We ran r2SCAN on hexagonal CuPd [P-6m2, #187] (remark: without LO-TO splitting) and found that its highest phonon wavenumber at q = 0 (without LO–TO splitting) is 243 1/cm.